Calculated properties

| crystal | symmetry | case | functional | remark | result |
|---|---|---|---|---|---|
| gas-phase dissociative electron attachment e⁻ + Fe(C6H6)(C4H6) → Fe(C6H6)⁻ + 1,3-C4H6 | - | ligand: butadiene | B2GP-PLYP-D3(BJ)//ωB97X-D3(BJ) | not checked against measurements; the double hybrid and the other functionals disagree; a ground state's spin is unsure | reaction threshold energy from thermochemistry at 0 K 3.65 eV |
| amorphous InGaZnO₄ loaded with 7.7 nm⁻² HF, starting from the bare surface | - | recoil ejection of H2O from the surface, H₂O launched as a whole along the outward normal, its O having 1 bond to surface Zn and lying 0.65 Å below the outermost atom, 1.16 nm² surface cell, T = 0 K | r²SCAN+rVV10 on r²SCAN geometries | not checked against measurements; a learned potential made the glass | ΔE for removal of neutral H₂O to infinity (all atoms frozen) 1.83 eV |
| gaseous Ru(NH2)2F3 | - | - | ωB97M-V//ωB97X-D3(BJ) | - | lowest-energy spin multiplicity 2 |
| monoclinic HfO₂ | P2₁/c | tin-on-hafnium substitution complexed with a hydrogen interstitial defect (Sn_Hf–Hᵢ), spin magnetic moments of 1 and 0 μB in charge states 0 and -1, respectively, metastable in charge state 0 | r²SCAN + one-dimensional multiphonon theory with HSE06 coupling | one charge is never the lowest (negative U); it has rearranged away from the named sites; such values missed their lab check badly, and real capture can be far faster | direct MPE electron capture cross section at 300 K (initial charge 0) 2e-16 cm² |
| zinc-blende GaAs | F-43m | B on Ga's site next to a vacancy of As, charge 0, spin 1/2, about Cs symmetry, nucleus: Ga with 3 As at 2.50 to 2.62 Å and 1 Ga at 2.86 Å, 4.15 Å from the atom with the most spin, mean of 2 alike | PBEsol on HSE06 geometries | this charge is never the stable one; rough, as it's sensitive to the k-mesh; the isotropic part lacks core polarization | Fermi contact term for ⁶⁹Ga 52.2 MHz; axial hyperfine coupling constant b of ⁶⁹Ga (with A∥ = a + 2b) 1.19 MHz |
| amorphous indium zinc oxide with an atomic In:Zn ratio of 2:1 | - | In atom (bonded to 5 O; 2.50 Å from the defect) at an O vacancy holding one H (charge +1; as H on metal; the missing O was bonded to 3 In; nearest metals In at 2.1 Å, In at 2.2 Å, In at 2.5 Å, Zn at 3.1 Å and Zn at 3.1 Å) | LAK on r²SCAN geometries | such values missed their lab check, which had only other elements; a learned potential made the glass | ¹¹⁵In C_Q 202 MHz |
| diffusion of Sn along the coincidence interface between Ir(111) and Ti-terminated TiN(111) | - | domain-matched at 16:13 surface unit cells, 13.9° twist, TiN carrying strains of 0.8% and 0.8% | RPBE | the same calculation in r2SCAN missed its lab check; an idealized interface; metastable, as the host can rebuild around the defect | activation enthalpy of diffusion in the [-101] direction, including any defect formation enthalpy 3.26 eV; activation enthalpy of diffusion in the [1-21] direction, including any defect formation enthalpy 3.26 eV; change in diffusion activation energy from bulk to boundary (direction of lowest activation energy) -0.36 eV; activation energy in the easiest direction minus the bulk value, plus the segregation energy -0.73 eV |
| Nb | Im-3m | in shear on (110) along [001], other stresses relaxed | DFT (r2SCAN) | - | strain normal to the shear plane at 1.4% shear strain -0.2 %; strain normal to the shear plane at 2.4% shear strain -0.5 % |
| hydroxylated α-cristobalite SiO₂(101) with 4.9 single silanols per nm² | - | etch step (*O)3SiF + HF(g) + NH3(g) → (*O)2SiF2 + *OH + NH3(g) (HF breaking the Si-O back bond, with NH3 as the proton's relay), 1.63 nm² supercell | rev-vdW-DF2//r²SCAN+rVV10 | not checked against measurements; a proton is already shared or passed in the adsorbed state | E_coads of both molecules before reaction (negative if bound) -1.62 eV |
| a-InGaZnO (In:Ga:Zn = 3:1:1) | - | O atom (bonded to 1 In and 2 Ga; 2.94 Å from the defect) at an O vacancy holding one H (charge +1; as H on metal; the missing O was bonded to 2 In, 1 Ga and 1 Zn; nearest metals Ga at 1.8 Å, Zn at 2.3 Å, In at 2.6 Å, In at 2.9 Å and In at 3.1 Å) | HSE06 on r²SCAN geometries | such values missed their lab check; a learned potential made the glass | ¹⁷O quadrupole coupling constant (C_Q) 5.28 MHz |
| Ru(CO)₅ adsorbed on CO-precovered Ru(0001) with 3.8 CO per nm² | - | supercell area of 1.59 nm² | optB88-vdW//rev-vdW-DF2 | the same calculation in rev-vdW-DF2 missed its lab check on clean surfaces; a ligand is bound by another atom than usual; it may split as it lands; an adsorbed state may be short-lived | change in E_ads with respect to the pristine surface (positive = less strongly bound) 0.37 eV |
| the reaction Pt(CH2CHCH2)2* → Pt(CH2CHCH2)(CH2CHCH)* + H* on Pt(111) | - | - | rev-vdW-DF2 | this method puts whole depositions too far uphill | ΔE_rxn (species adsorbed separately) -0.02 eV |
| bixbyite Y₂O₃ | - | iridium-on-yttrium substitution (IrY), 8a site, CN = 6 (O), d_avg = 2.28 Å | DFT (r2SCAN) | this charge state isn't settled | nearest-neighbour distance dNN of Ir (neighbour: O), charge -4 2.06 Å; Ir displacement from the ideal lattice site, charge state -4 1.40 Å |
| PH₃ on unpassivated, bare Ag(111) | - | adsorbed as the whole molecule, 0.87 per square nanometre | RPBE | the same calculation in r2SCAN+rVV10 missed its lab check | adsorption energy E_ads (negative = exothermic) -0.06 eV |
| amorphous gallium zinc oxide with an atomic Ga:Zn ratio of 1:2 | - | O atom (bonded to 1 Ga and 2 Zn at 1.84 to 1.90 Å), quenched sample no. 5, free of defects | LAK on r²SCAN geometries | such values missed their lab check; a learned potential made the glass | ¹⁷O quadrupole coupling constant (C_Q) 3.63 MHz |
| dissociation step O₂(a) → 2 O(a) over Ir(211) with a Cp ligand density of 1.6 nm⁻² | - | supercell area of 1.82 nm² | harmonic transition-state theory on optB88-vdW//rev-vdW-DF2 | the same calculation in rev-vdW-DF2 missed its lab check on clean surfaces' barriers; any barrier to entering the layer is left out | log10(reaction probability per collision from the gas) at 300 °C, site blocking by the layer ignored 0.0 |
| gas-phase reaction PtHF₅ + H₂ → PtH₂F₄ + HF | - | - | ωB97X-D3(BJ) | - | reacting H–H bond distance in reactant 2 0.76 Å; bond order (Mayer) of the second reactant's H-H bond involved in the reaction 1.00 |
| diffusion of the pair of substitutional Ru and a vacancy on Al sites along the Σ3 (112)[1-10] symmetric tilt grain boundary in CsCl-type IrAl | - | - | DFT (PBEsol) | not checked against measurements; the defect's lowest form includes an antisite, and might come apart; a path might leave an antisite behind; not relaxed in its magnetic state; may depend on the cell's width | migration barrier along [11-1] 3.58 eV; lowest-direction migration energy relative to bulk -1.37 eV; migration barrier in the easiest direction minus the bulk's, plus the segregation energy -1.92 eV |
| bare (1-102) surface of α-Al₂O₃ | - | etch step CF3I(g) → CF3 (on 1 Al and 1 O) + I (on 2 Al) (CF3I breaking its C-I bond), cell area 1.22 nm² | transition-state theory on RPBE//r²SCAN+rVV10 | not checked against measurements | decadic logarithm of the barrier-crossing frequency per vacant site in s⁻¹ from the gas at 1 Torr and 25 °C -35.3; decadic logarithm of the barrier-crossing frequency per vacant site in s⁻¹ from the gas at 1 Torr and 250 °C -19.7; decadic logarithm of the barrier-crossing frequency per vacant site in s⁻¹ from the gas at 1 Torr and 600 °C -11.2 |
| AlCl₂ adsorbed on Al-terminated D023-ZrAl₃(110) | - | - | RPBE//rev-vdW-DF2 | the same calculation in rev-vdW-DF2 missed its lab check | reaction energy of formation from solid aluminum, gaseous HCl and gaseous H₂ -2.83 eV |
| first transition state in the aqueous cleavage of the Si-O bond of SiF3-OGa(OH)2(H2O) (a cluster model of a silicate of Ga) by HF | - | 3 further explicit waters, etchant at 1 mol/L, associative path; at this point: Si-F forms | ωB97M-V/SMD//B3LYP-D4 | - | Wiberg bond order between the central Si and the leaving O 0.89; intrinsic atomic orbital (IAO) charge on the Si center 2.07 e; IAO atomic charge on the departing O atom -1.02 e; Wiberg bond order of the Si–F bond being formed 0.13 |
| aqueous oxidation of the Si-H bond of SiH(NH2)2-H (a cluster model of hydrogen-rich nitride or polysilazane) by peracetic acid | - | 3 extra explicit H2O, [etchant] = 1 M, multistep oxidation pathway | ωB97M-V/SMD//B3LYP-D4 | this method missed its lab check; no saddle was found, so a constrained structure stands in for it; in ωB97M-V/SMD it lies below a neighboring minimum, so is no barrier from that side | Gibbs free energy change at 25 °C from the separated reactants to transition state 1 (Si-O bond-forming step) 27.5 kJ mol⁻¹ |
| Co substituting for Si at the (131) twin boundary in C54 TiSi2 | - | 2.74 solute atoms per nm², with a the shortest axis and c the longest | DFT (r2SCAN) | - | minimum Co-Si distance 2.38 Å; minimum Co-Ti distance 2.49 Å; net Bader charge of the Co solute atom -0.58 e; expansion normal to the boundary relative to the clean boundary -0.05 Å |
| AlN(10-10) with NH₂ and H coadsorbed one per site on all first-layer Al and N atoms respectively | - | band of the scissor of NH2 bonded to Al (mixed with the scissor of NH2 bonded to Hf; 4 modes per cell) at the reacting site before the step N-H* + N-Hf(NH2)3* → (N)2Hf(NH2)2* + NH3 (earlier: HfCl4 binds at N-H and loses Cl as HCl, then NH3 replaces the grafted group's Cl with NH2, releasing HCl (three times)), 0.9 nm² surface cell | DFT (PBEsol) | another conformer than in r2SCAN+rVV10 | mean harmonic wavenumber weighted by IR intensity 1495 cm^-1 |